Calculated properties

According to r2SCAN+rVV10, the reaction Al(CH3)3(g) → Al(CH3)2* + CH3* (dissociative adsorption; Al(CH3)2 goes to the Ga atom and CH3 to the As atom) at two top atoms that face each other across a trough (bare Ga and bare As) on GaAs(110) surface without adsorbates (cell cross-section 1.35 nm² parallel to the surface) has a length of the new Al-Ga bond in the product of 2.45 Å and a length of the new C-As bond in the product of 1.97 Å.